compound	space group	theory	remark	result
MgBa₂F₆	P3̄m1	DFT (PBEsol)	without LO-TO splitting	maximum zone-center phonon frequency (no LO-TO splitting) 446 cm^-1
MgGeF₄	P1	DFT-LDA	-	hole effective mass (harmonic mean over directions) 3.065 mₑ